First-principles data

We ran HSE06 on r²SCAN geometries on a Zn atom (bonded to 5 O; 2.40 Å from the defect) at an O vacancy holding two H (charge +2; as one H on metal and a hydroxyl; the missing O was bonded to 1 In and 2 Ga; nearest metals Ga at 1.9 Å, Ga at 2.1 Å, In at 2.3 Å, Zn at 2.9 Å and Zn at 3.1 Å) in InGaZnO4 in the amorphous state (remark: such values missed their lab check; a learned potential made the glass; includes a lasting rearrangement of the glass) and found that its C_Q(⁶⁷Zn) is -17.6 MHz.